{"compound": "bare Rh(111) surface", "system": "surface Rh atom (bonded to H and 9 Rh, and to Si of the adsorbate; 0.1 Å above the adsorbate-free surface's top heavy atom) beside the adsorbed product of the step SiH2Cl* → SiH2* + Cl* (earlier: SiH2Cl2 dissociates at its bond to Cl), coverage 1.01 per nm²", "method": "RPBE ΔSCF on r2SCAN+rVV10 geometries", "remark": "its lab check passed, but had no case like this; the product may have lower forms", "binding energy of the Rh 3d5/2 photoemission line (zero at the Fermi level, calibrated using one measured line) [eV]": 307.08, "Rh 3d5/2 BE shift from the substrate signal [eV]": -0.14}